{"compound": "Nb diffusion along the Σ7 (321)[-111] symmetric tilt grain boundary in bcc Mo", "method": "RPBE", "remark": "the same calculation in r2SCAN missed its lab check", "energy of substitutional Nb relative to the lowest-energy Nb configuration there [eV]": 0.00, "energy of the Nb–vacancy pair on the Mo lattice sites above the Nb ground-state configuration there [eV]": 1.34, "relative energy of the Nb interstitial or interstitialcy, referenced to the most stable Nb state there [eV]": 1.57}